| compound | space group | case | method | remark | result |
|---|---|---|---|---|---|
| HfI4 + CH3CH2OH → Hf(CH3CH2O)I3 + HI (gas-phase protonolysis) | - | - | PBE0-D3(BJ)//ωB97X-D3(BJ) | the same calculation in ωB97M-V missed its lab check on transition metals' reaction enthalpies | reaction enthalpy at 298 K -20.6 kJ/mol |
| fluorinated bixbyite In2O3(111) with 3.4 F/nm² | - | ligand transfer F* + Hacac → acac* + HF, which hands acac to a top In atom (originally bonded to 3 O and 3 F), surface unit cell of 1.78 nm² | HSE06-D3(BJ)//r²SCAN+rVV10 | not checked against measurements; the ligand ends on another atom | reaction energy (from the most strongly bound state found to the separated products) 1.12 eV |
| rutile TiO2 | P42/mnm | Tc on Ti's site, charge -1, spin 1, about D2h symmetry, nucleus: O with 2 Ti at 1.94 to 1.95 Å and 1 Tc at 2.00 Å, 2.0 Å from the atom with the most spin, mean of 2 alike | PBEsol on HSE06 geometries | - | isotropic ¹⁷O hyperfine coupling a 3.31 MHz; axial ¹⁷O hyperfine coupling b (A∥ = a + 2b) 2.03 MHz; quadrupole coupling eQVzz/h of ¹⁷O -2.15 MHz; net spin on the atom (in its Voronoi cell) 0.073 electrons |
| the reaction AlH3(N(CH3)3)* → AlH2(N(CH3)3)* + H* on Ru(0001) precovered with 5.9 Cl per nm² | - | 1.02 nm² cell | harmonic transition-state theory on optB88-vdW//rev-vdW-DF2 | the same calculation in rev-vdW-DF2 missed its lab check on clean surfaces' barriers; no saddle, as the path falls straight to the products; may be too fast, as any rise to the separated fragments isn't counted | log10 of the forward rate constant in s⁻¹ (200 °C) 12.3; log10 of the forward rate constant in s⁻¹ (300 °C) 12.3; log10 of the forward rate constant in s⁻¹ (400 °C) 12.2; log10 of the reaction probability per collision from the gas (300 °C, if the layer doesn't block it) 0.0 |
| adsorbate-free Ge(100) with buckled Ge-Ge dimers in a p(2×2) arrangement | - | surface Ge atom (bonded to 2 Ge, and to Mo of the adsorbate; 0.1 Å below the adsorbate-free surface's top heavy atom) beside the adsorbed product of the step MoO2Cl* → MoO2* + Cl* (earlier: MoO2Cl2 dissociates at its bond to Cl), surface concentration Γ = 0.78 nm⁻² | r²SCAN on r²SCAN+rVV10 geometries | the product may have lower forms | Bader charge of Ge (ground state) -0.07 e; Bader charge of Ge (with the core hole, counting its charge) -0.36 e |
| gaseous VCl3(NHtBu) | - | name: (tert-butylamido)trichlorovanadium | ωB97M-V//ωB97X-D3(BJ) | not checked against measurements; the double hybrid and the other functionals disagree | vertical ionization energy 8.87 eV |
| solid Ca(C12H26O6)(hfac)2 (C12H26O6 has SMILES COCCOCCOCCOCCOCCOC) | - | molecular solid, C2/c, 4 f.u. per primitive cell, assumed isostructural with the barium analogue | rev-vdW-DF2 | - | density 1.640 g/cm³; lattice constant along the unique axis 14.256 Å |
| added fluorine atom in amorphous WSi2 | - | single cell, lowest-energy site, Si neighbors at 1.68, 2.22 and 2.74 Å | DFT-r2SCAN | a learned potential made the glass | vibrational frequency of F in the fixed host (lowest of three modes) 189 cm⁻¹; vibrational frequency of F in the fixed host (middle of three modes) 232 cm⁻¹; vibrational frequency of F in the fixed host (highest of three modes) 515 cm⁻¹ |
| Al-doped GaAs (F-43m, 6.9×10²⁰ cm⁻³, 3.12% of Ga sites substituted) | - | neutral dopants arranged periodically, fixed undoped r2SCAN cell, without spin-orbit interaction | TASK on r²SCAN geometries | not checked against measurements | number of free carriers per dopant in the host's bands 0.00 |
| Aurivillius-phase Bi2O9SrTa2 | #36 | Ce_Ta defect | DD-RSH-CAM | - | distance from the Ce atom to its nearest neighbour, O (charge +1) 2.11 Å; displacement of the Ce atom from the lattice site (charge +1) 0.26 Å; distance from the Ce atom to its nearest neighbour, O (charge -1) 2.10 Å; displacement of the Ce atom from the lattice site (charge -1) 0.14 Å |
| rock salt GaN with Mg on 12.5% of the cation sites and Sn on 12.5% of the cation sites | - | stress-free, one quasi-random Ga36Mg6Sn6N48 cell | HSE06 on r²SCAN+rVV10 geometries | this method missed its lab check | computed band gap (counting any defect levels) 2.11 eV |
| a-SiO2 surface, OH coverage 4.1 nm⁻² | - | reaction O-H* + O-Fe(C5H5)* → (O)2Fe* + CpH (later ligand exchange; following O-H* + FeCp2 → O-Fe(C5H5)* + CpH; the grafted Fe is bonded to one O and one OH of the surface), surface cell area 1.45 nm² | r²SCAN+rVV10 | not checked against measurements; one patch of a glass that a learned potential made | reaction energy (to the separated products, at the best site found) 1.30 eV |
| bond-breaking step that turns adsorbed SiI2 into adsorbed SiI plus iodine adatom on Co/Si-terminated CoSi2(110) | - | - | rev-vdW-DF2 | - | I-Si distance in the transition state (breaking bond) 3.32 Å; magnitude of the transition state's imaginary frequency (rigid slab) 54 cm-1; net Bader charge on the adsorbate in the transition state -0.05 e; zero-point correction to the forward barrier 0.00 eV |
| subsurface N_i at the Si-terminated C49-TiSi2(021) surface | - | axes a < c < b, 1.2 N atoms/nm², most stable site 2.37 to 4.73 Å deep | rev-vdW-DF2 | the real surface would probably be partly covered by its own adatoms | vibrational frequency of N in the fixed host (lowest of three modes) 458 cm⁻¹; vibrational frequency of N in the fixed host (middle of three modes) 548 cm⁻¹; vibrational frequency of N in the fixed host (highest of three modes) 667 cm⁻¹ |
| fully strained Si0.5Ge0.5 epilayer on (001)-oriented silicon | - | Ge atom (bonded to 1 Si at 2.42 Å and 2 Ge at 2.48 to 2.49 Å; 2.0 Å from the defect's centre; 6.1 Å into the Si0.5Ge0.5 from the interface) at a Si vacancy (charge -2; 4.9 Å into the Si0.5Ge0.5 from the interface) in a stack | r²SCAN ΔSCF on HSE06 geometries | atoms' shifts narrowly missed their lab check; one small model of the interface | core-level Ge 2p binding-energy shift (relative to the same atom without the defect) -1.12 eV |
| amorphous In-Ga-Zn-O (In:Ga:Zn = 1:1:4) | - | Zn atom (neighbours O at 1.94, 2.00, 2.09 and 2.20 Å; H at 1.81 Å; nearest metal Zn at 2.82 Å; 1.81 Å from the defect) at interstitial H (charge -1; as H on metal; nearest metals Zn at 1.8 Å, Ga at 1.8 Å, Zn at 2.2 Å, Zn at 2.5 Å and Zn at 2.7 Å) | HSE06 on r²SCAN geometries | such values missed their lab check; a learned potential made the glass; usually not the lowest form at this charge | quadrupole coupling C_Q of ⁶⁷Zn 25.8 MHz; field-gradient asymmetry η 0.53 |
| polar orthorhombic (Pca21) Hf0.5Zr0.5O2 with Zn on 3.12% of the cation sites and compensating vacancies on 1.56% of the O sites | - | (111) film at 0% biaxial strain, one quasi-random Zr16Hf15ZnO63 cell, uniform polarization reversal through the tetragonal structure | DFT (LDA) | the same calculation in r2SCAN+rVV10 missed its lab check; real films switch at far lower fields | intrinsic coercive field from the path's steepest slope (forward) 10.7 MV/cm; intrinsic coercive field from the path's steepest slope (backward) 9.7 MV/cm |
| niobium interstitial in amorphous Si3N4 | - | charge state 0, averaged over cells | DFT-r2SCAN | not checked against measurements; a learned potential made the glass; an electronic state is unsure; the guest binds to a flaw of the glass in some cells; a lower path may be missing | barrier to migrate 10 Å from its lowest site 4.90 eV |
| gaseous AlH2 | - | name: aluminium dihydride | binary-encounter-Bethe (BEB) theory on G0W0 levels//ωB97X-D3(BJ) | not checked against measurements | total electron-impact ionization cross section at 10 eV 0.377 Å²; total electron-impact ionization cross section at 12 eV 0.824 Å²; total electron-impact ionization cross section at 15 eV 1.73 Å²; total electron-impact ionization cross section at 20 eV 3.10 Å²; total electron-impact ionization cross section at 30 eV 4.41 Å²; total electron-impact ionization cross section at 50 eV 4.88 Å² |
| Al2Cu | #140 | pair of substitutional ruthenium (replacing copper) and interstitial carbon atoms, structure: θ phase, supercell size: 96 sites | DFT-r2SCAN | - | Ru-C distance (in the most stable configuration found) 2.39 Å |
| β-Ga2O3 | #12 | Se_O defect, charge +1, spin 1/2, on the O site with 3 Ga at a mean 1.91 Å, about C1 symmetry, nucleus: Ga with 5 O at 1.92 to 2.14 Å and 1 Se at 2.40 Å, 2.4 Å from the atom with the most spin | DFT-HSE06 | this charge is never the stable one | quadrupole coupling eQVzz/h of ⁶⁹Ga -14.0 MHz; field-gradient asymmetry η 0.68; net spin on the atom (in its Voronoi cell) 0.000 electrons; net s spin on the atom (in its PAW sphere) -0.002 electrons; net p spin on the atom (in its PAW sphere) -0.003 electrons; net d spin on the atom (in its PAW sphere) 0.001 electrons |
| clean InAs(001)-β2(2×4) | - | reaction SiH4(g) → SiH3* + H* (dissociative adsorption; SiH3 goes to the As atom and H to the In atom) at a threefold atom at the trench's edge and the dimer atom that it bears (bare In and bare As), surface cell area 2.96 nm² | transition-state theory on HSE06-D3(BJ)//r²SCAN+rVV10 | r2SCAN+rVV10 missed its lab check on barriers | log10 of the rate of crossing the barrier in s⁻¹ (from the gas at 1 Torr, per free site, 400 °C) -2.9; log10 of the rate of crossing the barrier in s⁻¹ (from the gas at 1 Torr, per free site, 550 °C) -1.7; log10 of the rate of crossing the barrier in s⁻¹ (from the gas at 1 Torr, per free site, 700 °C) -0.9; log10 of the rate constant of crossing the barrier in s⁻¹ (from the adsorbed state, 400 °C) 2.8; log10 of the rate constant of crossing the barrier in s⁻¹ (from the adsorbed state, 550 °C) 4.4; log10 of the rate constant of crossing the barrier in s⁻¹ (from the adsorbed state, 700 °C) 5.6 |
| amorphous In-Ga oxide (In:Ga = 1:5) | - | O atom (bonded to 1 In and 2 Ga; 2.47 Å from the defect) at an O vacancy (charge +2; the missing O was bonded to 1 In and 2 Ga; nearest metals In at 2.3 Å, Ga at 2.5 Å, Ga at 2.9 Å, Ga at 3.1 Å and Ga at 3.3 Å) | HSE06 on r²SCAN geometries | such values missed their lab check; a learned potential made the glass; includes a lasting rearrangement of the glass | quadrupole coupling C_Q of ¹⁷O 6.47 MHz |
| gas-phase dissociation SbCl2(NEtMe) → SbCl2 + NEtMe | - | - | CCSD(T)//ωB97X-D3(BJ) | not checked against measurements | bond dissociation energy at 0 K 2.47 eV |